Calculated properties

With DFT (PBE), we obtain for MgZn5S6 [Cm, No. 8] (+3% uniaxial strain along [001]) a cell parameter a of 14.23 angstrom, a b lattice parameter of 3.850 angstrom, a unit-cell parameter c of 9.522 angstrom, a ρ_calc of 3.602 g/cm^3, a mean nearest-neighbour distance of 2.373 angstrom and a d_min(S–first shell) of 2.360 angstrom.
Calculations on tetragonal BaTiO3 [P4mm, No. 99] (+1% biaxial strain in the (001) plane) with DFT (PBEsol) yield a cell parameter a of 4.007 angstrom, a unit-cell parameter c of 4.020 angstrom, a ρ_calc of 5.999 g/cm^3, a mean nearest-neighbour distance of 2.101 angstrom, a d_min(Ti–first shell) of 1.847 angstrom and a maximum first-shell Ti–neighbour separation r_max of 2.173 angstrom. Experiment gives unstrained BaTiO3 (tetragonal, P4mm) a = 3.98, c = 4.018 Å and a density of 6.06 g/cm³ (single crystal, 299 K).
With DFT (PBEsol), we obtain for TiNb6N7 [R-3m, No. 166] a cell parameter a of 3.064 angstrom, a unit-cell parameter c of 53.34 angstrom, a ρ_calc of 8.078 g/cm^3 and a mean nearest-neighbour distance of 2.171 angstrom.
Calculations on Hg4SeTe3 [R3m] (-4.5% biaxial strain in the (0001) plane) with DFT (PBEsol) yield a cell parameter a of 4.343 angstrom, a unit-cell parameter c of 46.25 angstrom, a ρ_calc of 8.335 g/cm^3, a mean nearest-neighbour distance of 2.719 angstrom, a d_min(Se–first shell) of 2.620 angstrom and a maximum first-shell Se–neighbour separation r_max of 2.670 angstrom.
Calculations on FeCoPtNi [Pmmm, No. 47] with DFT (PBEsol) yield a cell parameter a of 3.590 angstrom, a b lattice parameter of 3.616 angstrom, a unit-cell parameter c of 3.695 angstrom, a ρ_calc of 12.76 g/cm^3 and a mean nearest-neighbour distance of 2.548 angstrom.
Calculations on Ca2NiOsO6 [P21/c, No. 14] with PBE+U yield a cell parameter a of 5.401 angstrom, a b lattice parameter of 5.618 angstrom, a unit-cell parameter c of 9.385 angstrom and a β (conventional cell) of 124.8 deg.
Calculations on TiWNi4 [C2/m, No. 12] with DFT (PBE) yield a cell parameter a of 8.562 angstrom, a b lattice parameter of 2.749 angstrom, a unit-cell parameter c of 6.921 angstrom, a ρ_calc of 10.40 g/cm^3, a mean nearest-neighbour distance of 2.557 angstrom and a β (conventional cell) of 113.8 deg.
Calculations on HfWO5 [Pm] with DFT (r2SCAN) yield a cell parameter a of 6.380 angstrom, a b lattice parameter of 3.781 angstrom, a unit-cell parameter c of 7.496 angstrom, a ρ_calc of 8.129 g/cm^3, a β (conventional cell) of 92.03 deg and a d_min(O–first shell) of 1.757 angstrom.